formula, symmetry, system, theory, result
rhombohedral Mg₂SnSiO₆, R3, -, rigid-ion Morse (force field), shear modulus (Hill average) 74.33 GPa; Young's modulus (Hill average) 193.6 GPa; elastic constant C11 328.7 GPa; elastic constant C12 140.4 GPa; elastic constant C13 76.73 GPa; elastic constant C33 252.7 GPa
tetragonal MgTiCo₆C₂, P4/mmm, uniaxial [100] strain of -2%, vdW-DF2, computed band gap 0.00 eV